TiW2Se2S4 (P3m1) / r2SCAN+rVV10 / intensity reflection coefficient at 450 nm 37 % / intensity reflection coefficient at 550 nm 33 % / intensity reflection coefficient at 633 nm 31 % / intensity reflection coefficient at 650 nm 31 %
SrCaMg2Bi4 (I4mm) / r2SCAN+rVV10 / perceptual lightness L* 65 / color coordinate a* -4 / CIELAB b* -14 / CIELAB chroma 14
NdMnO3 (neodymium manganite) (Pnma) / r2SCAN+U / shear modulus 68.9 GPa / Young's modulus 179 GPa / lateral contraction ratio ν 0.30 / ρ 6.80 g/cm^3 / bulk modulus under hydrostatic loading 141 GPa / universal elastic anisotropy (A_U) 0.95
CuMnIrS4 (Imma) / r²SCAN / log-log slope of magnetic moment versus volume 1.40 / bulk modulus under hydrostatic loading 102 GPa
Sc4MgIn5 (P4/mmm) / r²SCAN / scandium 3d occupation number per atom 1.9 / centre of gravity of the occupied Sc 3d states with respect to the Fermi energy -1.45 eV / indium 5s occupation number per atom 1.2 / centre of gravity of the occupied In 5s states with respect to the Fermi energy -5.87 eV / indium 5p occupation number per atom 2.5 / centre of gravity of the occupied In 5p states with respect to the Fermi energy -2.68 eV
Zn2Ga5 (R-3m) / r²SCAN / plasma frequency 9.10 eV / v_F,rms 13.0 ×10⁵ m/s / ρλ 8.01 ×10⁻¹⁶ Ω m² / minimum unscreened plasma frequency 9.08 eV / maximum plasma frequency 9.13 eV / electrical resistivity times electron mean free path (ρ·λ) for transport along the best axis 8.01 ×10⁻¹⁶ Ω m²
ScRuGe (P-62m) / r²SCAN / scandium 3d density of states at the Fermi energy per eV per scandium atom 0.22 / ruthenium 4d density of states at the Fermi energy per eV per ruthenium atom 0.42 / germanium 4s density of states at the Fermi energy per eV per germanium atom 0.012 / germanium 4p density of states at the Fermi energy per eV per germanium atom 0.14
Cu5Ga3 (Cmcm) / r²SCAN / perceptual lightness L* 87 / color coordinate a* -1 / CIELAB b* 3 / CIELAB chroma 3